DFT results

formula & space group & system & theory & ionization energy [eV] \\
\hline
monoclinic Ba$_{2}$BiV$_{2}$O$_{11}$P(10$\bar{1}$) surface & #14 & - & r2SCAN & 5.7 \\
trigonal zinc tantalate (ZnTa$_{2}$O$_{6}$) & #147 & (0001) face & r2SCAN & 7.8 \\
monoclinic HfGaLaCaO$_{6}$(010) surface & #7 & - & r2SCAN & 6.3 \\
monoclinic CdPtO$_{4}$H$_{2}$(100) surface & #12 & - & r2SCAN & 4.8 \\
cubic TaAlPbBaO$_{6}$(110) surface & #216 & - & r2SCAN & 6.4 \\
YBO3 & R-3c & (10-14) surface & r²SCAN+rVV10 & 6.1 \\
magnesite (magnesium carbonate) & #167 & (10$\bar{1}$4) face & r²SCAN+rVV10 & 7.1 \\
tetragonal Mg$_{2}$Cu$_{6}$Na$_{4}$As$_{4}$S$_{13}$(100) surface & #121 & - & r2SCAN & 4.2 \\